First-principles data

According to r2SCAN, an O atom (bonded to 1 In, 1 Ga and 1 Zn; 3.52 Å from the defect) at interstitial H (charge -1; as a hydroxyl; nearest metals Zn at 2.6 Å, Zn at 2.7 Å, In at 2.7 Å, In at 2.9 Å and Zn at 3.4 Å) in InGaZnO$_4$ (amorphous) (remark: not checked against measurements; a learned potential made the glass; it may ionize in a larger cell; metals trap two of the electrons, and in HSE06 such forms are almost never as stable as charge +1; without the cell's charged background, about 0.2 eV higher per unit of positive charge; with the core hole its sign may differ) has an initial-state contribution to the O 1s binding energy shift from the average over O atoms in the defect-free film of -0.76 eV and a ΔE$_B$(O 1s, initial state) with respect to the same site in the defect-free cell of -0.20 eV.